DFT results

Compound, Symmetry, Method, Calculated band gap [eV]
Ca4ZnO5, I4, DD-RSH-CAM with spin-orbit coupling, 6.3
CuSnIrS4, "P4122, no. 91", DFT-HSE06, 2.0
Cd3BeS4, "Pmn21, no. 31", HSE06 with spin-orbit coupling, 2.7
YRh3As2, "C2/m, no. 12", DFT-r2SCAN, 0.0